{"formula": "oxidation of the Ga–As bond in the GaAs cluster model Ga(OH)2(H2O)-AsH2 by HO2⁻ in water", "case": "3 further explicit waters, etchant at 1 mol/L, multistep oxidation", "xc": "ωB97M-V/C-PCM//B3LYP-D4", "remark": "this method missed its lab check; the change with temperature is unreliable; leaves out a competing branch in which the oxidant splits; B3LYP-D4 and ωB97M-V disagree, so the saddle may be misplaced; probably too high, as this functional overestimates saddles with a long O-O bond; the metal has fewer neighbors than in many solids, so may react far more easily than its film; the metal may hold too few waters; ωB97M-V's barriers on metals are below measured ones", "log10 of the Eyring rate per bond in s⁻¹ (80 °C, 1 mol/L of etchant)": -3.0}
{"formula": "cleavage of the Si-N bond in Si(NH2)2F-NHSiH3 (a Si3N4 model cluster) by aqueous F⁻", "case": "2 further explicit waters, etchant at 1 mol/L, associative path", "xc": "r2SCAN-D4/SMD//B3LYP-D4", "remark": "this method missed its lab check; in ωB97M-V/SMD it lies below a neighboring minimum, so is no barrier from that side", "Gibbs energy of the fourth transition state relative to the separated reactants (H transfer, 25 °C) [kJ/mol]": 35.8}
{"formula": "α-quartz silica", "sg": "P3221, trigonal", "case": "oxygen-site carbon (CO), net spin 1 μB at charge +1 and 2 μB at charge 0, in a metastable form at charge 0", "xc": "DFT-r2SCAN", "remark": "one charge is never the lowest (negative U); one vibration describes it poorly; from an extrapolated curve; such barriers missed their lab check, and real ones can be far lower", "classical capture barrier from the configuration-coordinate curves (electron capture at charge +1) [eV]": 0.00, "Marcus capture barrier (electron capture at charge +1) [eV]": 0.00, "Marcus capture barrier (hole capture at charge 0) [eV]": 0.24}
{"formula": "the gas-phase reaction Al(CH3CH(CH3)O)(N(CH3)2)2 → AlH(N(CH3)2)2 + CH3C(CH3)O", "xc": "PBE0-D3(BJ)", "remark": "the same calculation in ωB97M-V missed its lab check on main-group barriers; the saddle lies below the separated products", "activation enthalpy at 298 K (one step) [kJ/mol]": 146.4, "activation entropy at 298 K and 1 bar (one step) [J/(mol K)]": -1}